FeCoSeTe [Pmm2], sheet, 2 layers; rev-vdW-DF2 (remark: doubtful); work function Φ 4.0 eV